Calculated properties

* CH3C(CH3)NH adsorbed on W(110): rev-vdW-DF2 nearest-neighbour H_ads–W_surf distance 2.15 angstrom, nearest-neighbour C_ads–W_surf distance 2.24 angstrom, nearest-neighbour N_ads–W_surf distance 2.17 angstrom, longest C-C bond length in the adsorbate 1.53 angstrom, C-N bond length of the adsorbed species 1.49 angstrom